{"compound": "Ni3Pd2Co2", "space_group": "Cm, no. 8", "system": "+3% [010]/[100] shear strain", "method": "PBEsol+DMFT", "remark": "doubtful: differences from other cells or methods may come from unequal k-meshes, smearings or other settings", "m*/m_band": 4.246}
{"compound": "ordered W0.5Mo0.5VSe4", "space_group": "Cm, no. 8", "system": "under biaxial strain of -2.4% in the (100) plane", "method": "PBEsol+DMFT", "remark": "doubtful: differences from other cells or methods may come from unequal k-meshes, smearings or other settings", "m*/m_band": 1.269}
{"compound": "Ni4Se", "space_group": "I-42m", "system": "on the lattice of Pd4Se", "method": "PBEsol+DMFT", "remark": "doubtful: a control may not isolate what it is meant to, or may not be quite as described", "m*/m_band": 3.119}